crystal  space group  system  method  remark  surface energy σ [J m-2]
MgCd2ZnS4  I-4  (103) surface  r2SCAN+rVV10  -  0.81
wurtzite-derived Zn$_2$SbN$_3$  Cmc2$_1$  (100) face  DFT-r2SCAN  -  1.21
cubic indium gallium phosphide In$_7$GaP$_8$  F$\bar{4}$3m  (331) face  r2SCAN+rVV10  may be polar  1.04
monoclinic Ag$_2$HgSiTe$_2$Se$_2$  C2  (11$\bar{1}$) face  DFT-r2SCAN  -  0.21
tetragonal zirconium silicide Zr$_5$Si$_3$  I4/mcm  (110) face  DFT-r2SCAN  -  1.84
orthorhombic Bi$_2$O$_2$S  Pnnm  (021) face  r2SCAN+rVV10  -  0.68
perovskite PbRuO$_3$  Pnma  (011) face  DFT-r2SCAN  -  0.85
tetragonal nickel copper antimonide Ni$_5$Cu$_2$Sb  I4/mmm  (116) face, spin-unpolarized  r2SCAN+rVV10  -  2.14